First-principles data

We ran MACE-MPA-0 (machine-learned potential) on SnTi₅N₈ (#166) and found that its shear modulus (Hill average) is 77.96 GPa, its Young's modulus (Hill average) is 208.1 GPa, its elastic constant C11 is 330.9 GPa, its elastic constant C12 is 158.4 GPa, its elastic constant C13 is 138.6 GPa and its elastic constant C33 is 353.6 GPa.
As measured, CdTe (F-43m) has a shear modulus of 14.2 GPa and a Young's modulus of 37.3 GPa. When wurtzite CdTe is calculated with r2SCAN, the shear modulus (Hill average) is 13.58 GPa, the Young's modulus (Hill average) is 36.64 GPa, the elastic constant C11 is 59.16 GPa, the elastic constant C12 is 33.19 GPa and the elastic constant C13 is 27.04 GPa.
When Ce₃TiO₈ (#12) is calculated with PBEsol, the shear modulus (Hill average) is 45.47 GPa, the Young's modulus (Hill average) is 126.8 GPa, the Poisson's ratio (Hill average) is 0.394, the longitudinal speed of sound in a polycrystal is 6.188 km/s and the transverse speed of sound in a polycrystal is 2.585 km/s.
In experiments on Sn (I41/amd), the Young's modulus is 50 GPa (293 K, annealed). In experiments on Sn (β, I41/amd), the shear modulus is 18.4 GPa (293 K). When Sn (#221) is calculated with PET-OMAD-S (machine-learned potential), the shear modulus (Hill average) is 15.55 GPa, the Young's modulus (Hill average) is 42.24 GPa, the elastic constant C11 is 120.5 GPa, the elastic constant C12 is 14.08 GPa and the elastic constant C44 is 4.51 GPa.
When Ag₂Ca₂SbAs (#25) is calculated with MACE-MPA-0 (machine-learned potential), the shear modulus (Hill average) is 18.41 GPa, the Young's modulus (Hill average) is 47.94 GPa, the Poisson's ratio (Hill average) is 0.302, the longitudinal speed of sound in a polycrystal is 3.454 km/s, the transverse speed of sound in a polycrystal is 1.839 km/s and the elastic Debye temperature is 209.1 K.
We ran PET-OMAD-S (machine-learned potential) on RhTe (F-43m) and found that its shear modulus (Hill average) is 6.72 GPa, its Young's modulus (Hill average) is 19.72 GPa and its energy relative to the P63/mmc structure is 285.6 meV/atom.
We ran MACE-MPA-0 (machine-learned potential) on Sc₅InN₆ (#65) and found that its shear modulus (Hill average) is 143.9 GPa and its Young's modulus (Hill average) is 343.6 GPa.
When Zn₂SeTe (#156) is calculated with Stillinger-Weber (force field), the shear modulus (Hill average) is 32.73 GPa, the Young's modulus (Hill average) is 86.16 GPa, the elastic constant C11 is 132.4 GPa, the elastic constant C12 is 63.30 GPa, the elastic constant C13 is 49.15 GPa and the elastic constant C33 is 118.8 GPa.
We ran PET-OMat-S (machine-learned potential) on Co₂PtPdSi₄ (#6) and found that its shear modulus (Hill average) is 77.27 GPa and its Young's modulus (Hill average) is 201.8 GPa.
When Cu₂InGaO₄ (#10) is calculated with MACE-MPA-0 (machine-learned potential), the shear modulus (Hill average) is 46.07 GPa and the Young's modulus (Hill average) is 123.5 GPa.
We ran PET-MAD-S 1.6 (machine-learned potential) on TaP (#187) and found that its shear modulus (Hill average) is 112.0 GPa, its Young's modulus (Hill average) is 273.4 GPa, its elastic constant C11 is 247.3 GPa, its elastic constant C12 is 77.79 GPa, its elastic constant C13 is 126.4 GPa and its elastic constant C33 is 366.9 GPa.
We ran PBEsol+D3(BJ)-ATM on NaMgAs (#129) and found that its shear modulus (Hill average) is 23.60 GPa, its Young's modulus (Hill average) is 58.94 GPa, its elastic constant C11 is 86.44 GPa, its elastic constant C12 is 8.05 GPa and its elastic constant C13 is 21.90 GPa.